crystal	symmetry	method	result
tetragonal Ba8ZrTi7O24	I4mm	DFT-r2SCAN	mean Bader effective charge Q_B of Ba 1.58 e; mean Bader effective charge Q_B of Zr 2.61 e; mean Bader effective charge Q_B of Ti 2.30 e; mean Bader effective charge Q_B of O -1.31 e
monoclinic P	Pm	r2SCAN+rVV10	mean Bader effective charge Q_B of P 0.00 e
orthorhombic Rb2Co3Se4	Fmmm	r2SCAN+rVV10	mean Bader effective charge Q_B of Rb 0.79 e; mean Bader effective charge Q_B of Co 0.41 e; mean Bader effective charge Q_B of Se -0.70 e
tetragonal Cs2GeI2Br2	I4/mmm	r2SCAN+rVV10	mean Bader effective charge Q_B of Cs 0.85 e; mean Bader effective charge Q_B of Ge 0.82 e; mean Bader effective charge Q_B of I -0.52 e; mean Bader effective charge Q_B of Br -0.74 e
orthorhombic Ce4SiBr6	Pbam	r2SCAN+U	mean Bader effective charge Q_B of Ce 1.63 e; mean Bader effective charge Q_B of Si -2.06 e; mean Bader effective charge Q_B of Br -0.74 e
hexagonal ScHCl2	P63/mmc	r2SCAN+rVV10	mean Bader effective charge Q_B of Sc 1.90 e; mean Bader effective charge Q_B of H -0.56 e; mean Bader effective charge Q_B of Cl -0.67 e
K2Na2CeO4	C2/m	DFT-r2SCAN	mean Bader effective charge Q_B of K 0.80 e; mean Bader effective charge Q_B of Na 0.84 e; mean Bader effective charge Q_B of Ce 2.25 e; mean Bader effective charge Q_B of O -1.38 e
cubic ScZrMn4	F-43m	DFT-r2SCAN	mean Bader effective charge Q_B of Sc 1.45 e; mean Bader effective charge Q_B of Zr 1.15 e; mean Bader effective charge Q_B of Mn -0.65 e
C10H7BrN2O2	P-1	r2SCAN+rVV10	mean Bader effective charge Q_B of C 0.30 e; mean Bader effective charge Q_B of H 0.15 e; mean Bader effective charge Q_B of O -1.18 e; mean Bader effective charge Q_B of N -0.78 e; mean Bader effective charge Q_B of Br -0.11 e
monoclinic Ca3Ga2Ge4O14	C2	DFT-r2SCAN	mean Bader effective charge Q_B of Ca 1.66 e; mean Bader effective charge Q_B of Ga 1.97 e; mean Bader effective charge Q_B of Ge 2.46 e; mean Bader effective charge Q_B of O -1.34 e
monoclinic CoAl2Cl8	C2/c	r2SCAN+U+rVV10	mean Bader effective charge Q_B of Co 1.28 e; mean Bader effective charge Q_B of Al 2.46 e; mean Bader effective charge Q_B of Cl -0.77 e
monoclinic Sr5In4	C2/m	DFT-r2SCAN	mean Bader effective charge Q_B of Sr 1.27 e; mean Bader effective charge Q_B of In -1.59 e
tetragonal SrMg2In	P4/nmm	DFT-r2SCAN	mean Bader effective charge Q_B of Sr 1.29 e; mean Bader effective charge Q_B of Mg 0.68 e; mean Bader effective charge Q_B of In -2.65 e
Cu4Au2Ga	Cmmm	DFT-r2SCAN	mean Bader effective charge Q_B of Cu 0.13 e; mean Bader effective charge Q_B of Au -0.50 e; mean Bader effective charge Q_B of Ga 0.47 e
Na4Be2SnSi6O18·2H2O	C2/c	DFT-r2SCAN	mean Bader effective charge Q_B of Na 0.90 e; mean Bader effective charge Q_B of Be 1.76 e; mean Bader effective charge Q_B of Sn 2.69 e; mean Bader effective charge Q_B of H 0.62 e; mean Bader effective charge Q_B of Si 3.34 e; mean Bader effective charge Q_B of O -1.62 e
rhombohedral Sc7BCl12	R3	DFT-r2SCAN	mean Bader effective charge Q_B of Sc 1.69 e; mean Bader effective charge Q_B of B -2.52 e; mean Bader effective charge Q_B of Cl -0.77 e
monoclinic Yb2Be2NiSi2O10	P21/c	r2SCAN+U	mean Bader effective charge Q_B of Yb 2.24 e; mean Bader effective charge Q_B of Be 1.75 e; mean Bader effective charge Q_B of Ni 1.33 e; mean Bader effective charge Q_B of Si 3.32 e; mean Bader effective charge Q_B of O -1.60 e
orthorhombic LiSr2Ge3	Fddd	DFT-r2SCAN	mean Bader effective charge Q_B of Li 0.83 e; mean Bader effective charge Q_B of Sr 1.37 e; mean Bader effective charge Q_B of Ge -1.19 e
trigonal KPaV2O8	P-3m1	DFT-r2SCAN	mean Bader effective charge Q_B of K 0.90 e; mean Bader effective charge Q_B of Pa 3.08 e; mean Bader effective charge Q_B of V 2.27 e; mean Bader effective charge Q_B of O -1.07 e
monoclinic Hg3ZrSe2Cl6	P21/c	r2SCAN+rVV10	mean Bader effective charge Q_B of Hg 0.58 e; mean Bader effective charge Q_B of Zr 2.45 e; mean Bader effective charge Q_B of Se -0.12 e; mean Bader effective charge Q_B of Cl -0.66 e
Sr3Au4Si2	C2/m	DFT-r2SCAN	mean Bader effective charge Q_B of Sr 1.46 e; mean Bader effective charge Q_B of Au -1.10 e; mean Bader effective charge Q_B of Si 0.01 e
C20H10ClN5OS	P-1	r2SCAN+rVV10	mean Bader effective charge Q_B of C 0.29 e; mean Bader effective charge Q_B of H 0.17 e; mean Bader effective charge Q_B of O -1.19 e; mean Bader effective charge Q_B of N -1.30 e; mean Bader effective charge Q_B of S 0.42 e; mean Bader effective charge Q_B of Cl -0.25 e
monoclinic Ag3AuF6	P21/c	DFT-r2SCAN	mean Bader effective charge Q_B of Ag 0.80 e; mean Bader effective charge Q_B of Au 1.48 e; mean Bader effective charge Q_B of F -0.65 e
tetragonal FeNi9Ga2	P4/mmm	DFT-r2SCAN	mean Bader effective charge Q_B of Fe 0.53 e; mean Bader effective charge Q_B of Ni -0.16 e; mean Bader effective charge Q_B of Ga 0.45 e